We ran LDA on Ru8W (space group I4/mmm) and found that its density of states within about 0.2 eV of the Fermi level is 1.084 states/eV per atom. When Ag3Ni3Ru2 (space group Pmm2) is calculated with r2SCAN, the density of states within about 0.2 eV of the Fermi level is 0.772 states/eV per atom, the spin polarisation near the Fermi level is -61.35 % and the largest spin moment on one atom is 1.926 μB. When Zr7Mo (space group I4/mmm) is calculated with PBEsol, the density of states within about 0.2 eV of the Fermi level is 1.540 states/eV per atom. We ran LDA on YAg2Ga2 (space group I4/mmm) and found that its density of states within about 0.2 eV of the Fermi level is 0.540 states/eV per atom. When Au4BaBi4 (space group I4/m) (with the lattice vectors of CaAu4Bi4) is calculated with rMS-RPBEl, the density of states within about 0.2 eV of the Fermi level is 0.343 states/eV per atom. We ran GFN1-xTB (tight binding) on Nb2Se (space group P4/nmm) (remark: doubtful: it relaxed to a cell whose proportions differ from the given one's by over 8%) and found that its density of states within about 0.2 eV of the Fermi level is 1.266 states/eV per atom, its shear modulus (Hill average) is 42.80 GPa, its Young's modulus (Hill average) is 108.3 GPa, its elastic constant C11 is 127.0 GPa, its elastic constant C12 is 53.52 GPa and its elastic constant C13 is 52.18 GPa. When SmCoGe (space group P4/nmm) (on the lattice of SmCoSi) is calculated with PBEsol+SOC, the density of states within about 0.2 eV of the Fermi level is 3.167 states/eV per atom, the largest spin moment on one atom is 5.445 μB and the largest orbital moment on one atom, in size is 1.695 μB. When Al2Ga3N4Sb (space group Cm) is calculated with PBEsol, the density of states within about 0.2 eV of the Fermi level is 0.165 states/eV per atom. We ran r2SCAN+rVV10 on IrNi5TaW (space group Amm2) and found that its density of states within about 0.2 eV of the Fermi level is 0.628 states/eV per atom. We ran r2SCAN on Lu3Co2Zn (space group P4/mmm) and found that its density of states within about 0.2 eV of the Fermi level is 0.552 states/eV per atom, its spin polarisation near the Fermi level is 14.88 %, its shear modulus (Hill average) is 50.65 GPa, its Young's modulus (Hill average) is 125.9 GPa, its elastic constant C11 is 154.7 GPa and its elastic constant C12 is 43.43 GPa. When BiSbSe4 (space group C2/m) is calculated with r2SCAN+D3(BJ) (remark: doubtful: it relaxed to a cell whose proportions differ from the given one's by over 8%), the density of states within about 0.2 eV of the Fermi level is 0.256 states/eV per atom. When Cu2Se6Te (space group P-31m) (with the lattice vectors of Pd2TeSe6) is calculated with AM05 (remark: doubtful), the density of states within about 0.2 eV of the Fermi level is 0.622 states/eV per atom.